Simulation summary

LuAP (R3c) by HSE => V/N 10.0 Å^3/atom
SnBeV6 (Pm-3) by GGA-PBE => V/N 13.9 Å^3/atom